Calculated properties

monoclinic LaMgO6SrTa [#4], (012) slab | DFT (r2SCAN) | surface energy: 1.47 J/m²